Calculated properties

[r2SCAN meta-GGA] tetragonal Y-Co compound YCo (space group No. 141), (100)-oriented surface: WF = 3.18 eV
[r2SCAN+rVV10] Na2OsF7 (space group P-1): computed VBM–CBM gap = 1.02 eV
[r2SCAN meta-GGA] monoclinic BaMn3S4 (barium manganese sulfide) (space group No. 11): magnetic moment per atom = 0.00 μB/atom
[r2SCAN meta-GGA] YIn4N5 (space group Cmc21): signed distance to the hull of all other phases (positive above) = 55 meV per atom
[r2SCAN meta-GGA] cubic Li-Fe-Pt compound LiFe2Pt (space group No. 216): shear modulus of elasticity = 25 GPa, Young's modulus = 69 GPa
[r2SCAN+rVV10] triclinic SO (space group No. 2): atomic volume = 19.6 Å^3/atom
[r2SCAN meta-GGA] Sr2Cu3Co2N3 (space group P4/nmm): calculated density = 5.89 g/cm3, signed distance to the hull of all other phases (positive above) = 206 meV per atom, cohesive energy = 4.08 eV per atom, N(EF) = 0.25 per eV per atom
[r2SCAN with spin-orbit coupling in second variation] MnCr2VTe6 (space group R-3): orbital contribution μL to the moment of the most magnetic atom in r²SCAN = 0.036 μ_B
[PBEsol+DMFT at 600 K with U = 7.5 eV] VO2(M1) (space group P21/c), u: 7.5, double counting: following, bands: pbesol, kelvin: 600: DMFT magnetic-ion character of the band-edge states (lesser of the two edge values, 0 if there is no gap or a broad band defines it) = 0.00 %
[r2SCAN+rVV10] cubic Ca3AsN: magnetic moment per atom = 0.00 μB/atom
[r2SCAN+rVV10] ScWP2 (space group P3): atomic volume = 17.0 Å^3/atom
[r2SCAN meta-GGA] cubic La-Bi compound LaBi (space group No. 225): formation enthalpy = -1.31 eV per atom; vs expt.: formation enthalpy = -53 kcal/mol, or -1.15 eV/atom (NaCl type)